Simulation summary

crystal; space group; method; theoretical smallest direct band-gap energy Eg,dir [eV]; theoretical energy gap including spin-orbit interaction [eV]
beta-Sr2SiO4; P21/c; hybrid DFT (HSE06); 6.37; 6.34